Calculated properties

Task: estimate the r2SCAN on r2SCAN+rVV10 geometries result for an O atom (bonded to W, and to Ru of the surface) of intact adsorbed WOCl4 on Ru(0001)-(2×2) with 0.25 ML of O in hcp sites (coverage 0.99 per nm²) (remark: at best metastable, as a reacted form is lower).
Answer: Bader effective charge of oxygen in the ground state -0.89 e, final-state Bader charge of O, including the core-hole charge -0.64 e and Bader electrons gained by the adsorbate upon core-hole creation (overestimates the charge transfer) 0.80

Q: What does PBEsol at r2SCAN's lattice give for Si on Hf's site next to a vacancy of O in HfO2 (Pca21) (charge +1, at a 4-fold site of O, C1 symmetry)?
A: The mean Si–O distance (defect Si to 3 O neighbours) is 1.785 Å.

Task: estimate the r2SCAN meta-GGA result for wurtzite GaN with Li on 12.5% of the cation sites and Hf on 25% of the cation sites (stress-free, one quasi-random Ga30Hf12Li6N48 cell, uniform polarization reversal through the layered hexagonal structure) (remark: the same calculation in r2SCAN+rVV10 missed its lab check; real films switch at far lower fields).
Answer: intrinsic switching field from the maximum slope of the energy path, forward 13.9 MV/cm and backward-switching intrinsic Ec, from the steepest gradient of the energy–polarization path 15.2 MV/cm

Task: estimate the LAK on r2SCAN geometries result for a Zn atom (bonded to 5 O; 3.18 Å from the defect) at an O vacancy holding one H (charge +1; as H on metal; the missing O was bonded to 2 In and 1 Ga; nearest metals In at 2.1 Å, In at 2.3 Å, Ga at 2.7 Å, Zn at 3.0 Å and Ga at 3.2 Å) in amorphous In-Ga-Zn oxide (In:Ga:Zn = 2:1:3) (remark: such values missed their lab check; a learned potential made the glass; includes a lasting rearrangement of the glass).
Answer: ⁶⁷Zn quadrupole coupling C_Q (eQV_zz/h) 25.5 MHz

Q: What does r2SCAN meta-GGA give for a Ga atom (neighbours O at 1.82, 1.84 and 1.90 Å; H at 1.80 Å; nearest metal Ga at 2.70 Å; 1.58 Å from the defect) at an O vacancy holding one H (charge 0; as H on metal; the missing O was bonded to 3 Ga and 1 Zn; nearest metals Ga at 1.6 Å, Ga at 1.9 Å, Ga at 2.0 Å, Zn at 2.6 Å and Ga at 3.5 Å) in amorphous Ga-Zn oxide (Ga:Zn = 5:1) (remark: a learned potential made the glass; this form is never the stable one in HSE06)?
A: The site-projected s spin magnetisation (PAW sphere) is 0.022 electrons, the spin-up minus spin-down p occupancy of the atom's PAW sphere is 0.040 electrons and the spin-up minus spin-down d occupation in the atom's PAW sphere is 0.019 electrons.

Task: estimate the HSE06 hybrid DFT result for complex of Y_Mo and a nearby H adatom in unsupported monolayer 2H-MoS2 (remark: the same atoms are lower as another defect; the spin is unsure; may be a broken-symmetry spin state; such sites, shapes and spins missed their lab check).
Answer: total spin magnetisation (q = +1) 1 Bohr magnetons and total spin magnetisation (q = 0) 0.0 Bohr magnetons

Q: What does r2SCAN meta-GGA give for an In atom (bonded to 5 O; 3.13 Å from the defect) at interstitial H (charge -1; as a hydroxyl; nearest metals In at 2.6 Å, In at 2.6 Å, In at 2.7 Å, In at 2.8 Å and In at 3.1 Å) in amorphous In-Ga-Zn-O (In:Ga:Zn = 10:1:1) (remark: not checked against measurements; a learned potential made the glass; it may ionize in a larger cell; metals trap two of the electrons, and in HSE06 such forms are almost never as stable as charge +1; without the cell's charged background, about 0.2 eV higher per unit of positive charge; with the core hole its sign may differ)?
A: The initial-state indium 1s core-electron binding energy minus its mean value in the film without defects is 0.35 eV and the change in the atom's initial-state In 1s binding energy on introducing the defect is 0.37 eV.

Q: What does LAK ΔSCF on r2SCAN geometries give for an O atom (bonded to 2 W at 2.14 to 2.15 Å and 2 Hf at 2.26 to 2.40 Å; 3.1 Å from the defect's centre; 1.5 Å into the amorphous HfO2 from the electrode's outer plane) at N on O's site (1.3 Å outside the electrode's outer plane) in a stack of amorphous HfO2 between W(110) electrodes with 6.2 more O per nm² (remark: atoms' shifts narrowly missed their lab check; one small model of the interface; the stack has a lower, rebuilt form)?
A: The O 1s CLS vs. the same atom with the defect absent is 0.17 eV.

Q: What does r2SCAN meta-GGA give for Au on N's site in VN (P-6m2)?
A: The Bader charge on Au is -0.70 e, the Au magnetic moment is 0 Bohr magnetons, the relaxation volume ΔV_rel is 18.2 Å^3, the closest Au-V contact is 2.30 Å and the closest Au-N contact is 2.67 Å.

Task: estimate the rev-vdW-DF2 result for the band of the bend of OH bonded to Si (mixed with the C-C stretch of CH3 bonded to C; the lower in wavenumber of 2 such; 2 modes per cell) at the reacting site after the step O-SiMe3* + SiH2(NEt2)2 → O-SiH2(NEt2)* + SiMe3(NEt2) (earlier: SiMe3(NMe2) binds at O-H and loses NMe2 as HNMe2) on alpha-cristobalite SiO2 (101) surface carrying 4.9 × 10¹⁴ single silanols/cm² (1.6 nm² cell) (remark: such values missed their lab check in r2SCAN+rVV10; the product may have lower forms).
Answer: intensity-weighted average harmonic wavenumber 1019 1/cm

Q: What does HISS give for Cu interstitial near the amorphous HfO2/amorphous InGaZn4O7 interface (1.7 Å into the amorphous InGaZn4O7 from interface 2, bonded to 4 O at charge +3, bonded to 3 O + 2 Zn at charge +1) (remark: one site in one model; shallow levels aren't counted; includes a wider rearrangement of the stack; the defect moves or rebonds away from this site; its depth differs with its charge)?
A: The stable charge state at the VBM of amorphous InGaZn4O7 is 3 e and the equilibrium defect charge in the n-type limit, EF = EC of amorphous InGaZn4O7 is 1 e.

Q: What does BEEF-vdW on rescaled rev-vdW-DF2 geometries give for oxygen ingress at the Al/Ni-terminated (110) face of NiAl (the most weakly bound atom of an adsorbed layer of 5.7 O atoms/nm² (4 per cell), with the others left on the surface, from its most stable site up to 2.15 Å deep to that 2.15 to 4.3 Å deep) (remark: not checked against measurements; not the effective barrier, as the route passes a lower minimum that would trap the atom)?
A: The energy of the saddle point relative to the starting site, without zero-point energy is 1.14 eV.

Task: estimate the HSE06 hybrid DFT result for interstitial Cr (Cr_i) in monoclinic zirconium oxide (with the pure elements as reservoirs) (remark: a lower state may be missing; a hybrid suits this metal reservoir poorly; not checked against measurements).
Answer: ΔHf (EF = E_VBM + Eg/2) 0.27 eV

Q: What does r2SCAN meta-GGA give for the O atom (of those within 4 Å) whose 1s level changes most at an O vacancy (charge +2) in amorphous In-Ga-Zn-O (In:Ga:Zn = 3:2:1) (remark: such values missed their lab check; a learned potential made the glass; some sites aren't minima in HSE06; some sites include a lasting rearrangement of the glass)?
A: The size of the quadrupole coupling C_Q of ¹⁷O, mean over the 3 sites where it's bonded to 3 In is 4.81 MHz, the average magnitude of C_Q = e²qQ/h for ¹⁷O over the 4 sites with a bonding environment of 3 In and 1 Ga is 2.74 MHz, the size of the quadrupole coupling C_Q of ¹⁷O, mean over the 3 sites where it's bonded to 4 In is 3.20 MHz, the average magnitude of C_Q = e²qQ/h for ¹⁷O over the 3 sites with a bonding environment of 1 In and 2 Ga is 6.11 MHz, the magnitude of the ¹⁷O quadrupole coupling constant C_Q (e²qQ/h), mean of 5 sites bonded to 1 In, 1 Ga and 1 Zn is 4.68 MHz and the magnitude of the ¹⁷O quadrupole coupling constant C_Q (e²qQ/h), mean of 3 sites bonded to 1 In, 1 Ga and 2 Zn is 3.35 MHz.

Task: estimate the r2SCAN meta-GGA result for amorphous indium gallium oxide (In:Ga = 1:1 in atomic ratio) with interstitial oxygen (at a site where it rests at charge 0 as a peroxide ion, with O bonded to Ga at 1.91 Å, In at 2.38 Å, and O bonded to In at 2.12 Å, In at 2.13 Å) (remark: a learned potential made the glass; not checked against measurements, and a related check on crystals missed; a single hole may be bound too weakly; one site in one model).
Answer: correlation energy U -0.29 eV

Task: estimate the binary-encounter-Bethe (BEB) theory on G0W0 levels//ωB97X-D3(BJ) result for gaseous Mo(CO)2(NH3) (name: amminedicarbonylmolybdenum) (remark: not checked against measurements; a ground state's spin is unsure).
Answer: peak electron-impact total ionization cross section (TICS) 18.7 Å² and electron energy at the ionization cross section maximum 72 eV

Task: estimate the RPBE//rev-vdW-DF2 result for the reaction CHCNH* → CHCN* + H* on Al/Cu-terminated η2-CuAl(001) (axes b < c < a).
Answer: ETS − EIS, with the adsorbed reactant as initial state 0.87 eV

Task: estimate the LAK on r2SCAN geometries result for a Zn atom (bonded to 4 O; 2.70 Å from the defect) at interstitial H (charge -1; as a hydroxyl; nearest metals Ga at 2.4 Å, Ga at 2.7 Å, Ga at 2.7 Å, Zn at 2.7 Å and Zn at 2.7 Å) in amorphous In-Ga-Zn oxide (In:Ga:Zn = 1:3:2) (remark: such values missed their lab check; a learned potential made the glass; metals trap two of the electrons, and in HSE06 such forms are almost never as stable as charge +1; includes a lasting rearrangement of the glass).
Answer: ⁶⁷Zn quadrupole coupling C_Q (eQV_zz/h) 18.6 MHz

Task: estimate the optB86b-vdW on r2SCAN geometries result for Sn in solid solution in niobium disilicide (#180) (rich limits set by the pure elements or spontaneous vacancies, ignoring other compounds) (remark: the same calculation in r2SCAN missed its lab check).
Answer: Q (V_Si mechanism, equilibrium, Nb-rich, from the most stable site) 2.14 eV and Si-rich equilibrium activation enthalpy of diffusion via V_Si, with its most stable site as the zero of energy 2.94 eV

Q: What does rev-vdW-DF2 give for Al(CH3CH(CH2)CH3)(acac) adsorbed on Al-terminated Ni2Al3(10-11) (acac: acetylacetonate) (remark: this method missed its lab check)?
A: The formation energy ΔEf with respect to solid aluminum and gaseous CH4, H2O and H2 is 3.60 eV.

Q: What does B2GP-PLYP-D3(BJ)//ωB97X-D3(BJ) give for the gas-phase ion-pair formation e⁻ + HfI(NMe2) → HfI⁻ + NMe2⁺ (rearranged) + e⁻ (remark: not checked against measurements)?
A: The minimum energy thermochemically required for the reaction at 0 K is 9.23 eV.

Q: What does ωB97X-D3(BJ) give for gaseous CrO2(NEtMe)2 (name: bis(ethylmethylamido)dioxochromium)?
A: The stockholder (Hirshfeld) charge on Cr is 0.70 e, the Hirshfeld charge on each O atom is -0.34 e and the Hirshfeld charge on each ethylmethylamido ligand is -0.02 e.

Task: estimate the harmonic transition-state theory on r2SCAN+rVV10//rev-vdW-DF2 result for the reaction CHCHCCH* → CHCCH* + CH* on Mo/Si-terminated tetragonal MoSi2(110) (remark: the same calculation in rev-vdW-DF2 missed its lab check on barriers).
Answer: log10 kf(200 °C) in s⁻¹ -2.0, log10 kf(300 °C) in s⁻¹ 0.7, log10 kf(400 °C) in s⁻¹ 2.7 and log10 kb (s⁻¹ per site, unit coverages) at 300 °C -4.7

Q: What does HISS give for F on O's site in amorphous In-Ga-Zn oxide (In:Ga:Zn = 2:3:1) (at an O site originally bonded to Ga at 1.86 Å, Ga at 2.06 Å, In at 2.20 Å, In at 2.23 Å, Fermi level at the conduction band minimum, against ½F2 and ½O2) (remark: a learned potential made the glass; not checked against measurements; one site in one model)?
A: The energy of formation for charge state +1 is 0.50 eV.